DFT results

Formula	System	Theory	Remark	Binding energy to the surface (negative if bound) [eV]
Cl2/α-cristobalite SiO2(101) with 4.9 Si–CH3 nm⁻²	molecularly adsorbed at 0.61 per nm²	ωB97M-V//r2SCAN+rVV10	not checked against measurements; at best metastable, as a reacted form is lower in r2SCAN+rVV10	-0.25